Computed values

Q: What does r2SCAN give for the TiSi/BAs (001) metal-semiconductor junction?
A: The interface energy is 1.32 J/m².

Q: What does r2SCAN give for the HfRh<sub>3</sub>/AlAs (110) metal-semiconductor junction?
A: The interface energy is 0.52 J/m².

Q: What does r2SCAN give for the Re<sub>2</sub>P/ZnO (0001) metal-semiconductor junction?
A: The interface energy is 1.83 J/m².

Task: estimate the r2SCAN result for ScPd2Ga on ZnO(0001).
Answer: interface energy -2.69 J/m²

Q: What does r2SCAN give for the ZrC/AlN (0001) metal-semiconductor junction?
A: The interface energy is 1.74 J/m².

Q: What does r2SCAN give for the GdSi<sub>2</sub>/Ge (111) metal-semiconductor junction?
A: The interface energy is -0.24 J/m².

Q: What does r2SCAN give for the WB<sub>2</sub>/c-BN (001) metal-semiconductor junction?
A: The interface energy is 4.64 J/m².

Task: estimate the r2SCAN result for ScCu on 6H-SiC(0001).
Answer: interface energy 0.97 J/m²

Task: estimate the r2SCAN result for Pb on 6H-SiC(000-1).
Answer: interface energy 2.08 J/m²

Task: estimate the r2SCAN result for WSi2 on Si(001), with segregated Sb.
Answer: interface energy 1.71 J/m²

Task: estimate the r2SCAN result for the V<sub>3</sub>B<sub>2</sub>/Ga<sub>2</sub>AsP (001) metal-semiconductor junction.
Answer: interface energy 1.05 J/m²

Task: estimate the r2SCAN result for V3Ge on SiGe(001).
Answer: interface energy 0.98 J/m²

Task: estimate the r2SCAN result for the Ti<sub>3</sub>Au/Si (111) metal-semiconductor junction.
Answer: interface energy -0.12 J/m²

Q: What does r2SCAN give for the Lu<sub>5</sub>Si<sub>3</sub>/Si (100) metal-semiconductor junction, with H segregated at the interface?
A: The interface energy is 0.76 J/m².

Q: What does r2SCAN give for the Cd/diamond (111) metal-semiconductor junction?
A: The interface energy is 4.00 J/m².

Q: What does r2SCAN give for the RhIn/CdSe (0001) metal-semiconductor junction?
A: The interface energy is 0.57 J/m².

Task: estimate the r2SCAN result for the ScPt<sub>3</sub>/SiGe (110) metal-semiconductor junction.
Answer: interface energy -0.31 J/m²

Q: What does r2SCAN give for the Y<sub>3</sub>Si<sub>5</sub>/CdSe (0001) metal-semiconductor junction?
A: The interface energy is -1.17 J/m².

Q: What does r2SCAN give for ScCu on F-terminated diamond(001)?
A: The interface energy is -2.61 J/m².

Task: estimate the r2SCAN result for WB on GaAs(001).
Answer: interface energy 2.05 J/m²

Task: estimate the r2SCAN result for Nb3Ir on SiGe(110).
Answer: interface energy 0.68 J/m²

Q: What does r2SCAN give for the Cr<sub>3</sub>Si/BP (001) metal-semiconductor junction?
A: The interface energy is 2.22 J/m².

Task: estimate the r2SCAN result for the Sc<sub>3</sub>Si<sub>5</sub>/c-BN (001) metal-semiconductor junction.
Answer: interface energy 2.78 J/m²

Q: What does r2SCAN give for VNi3 on diamond(110)?
A: The interface energy is 4.00 J/m².